DFT results

## tetragonal HfZr₂Ge (No. 86), (310) surface plane
DFT (r2SCAN) results
surface energy: 1.9 J/m²

## Ti2Ta2O9 (C2/c), (111) surface
DFT (r2SCAN) results
surface energy: 1.0 J/m²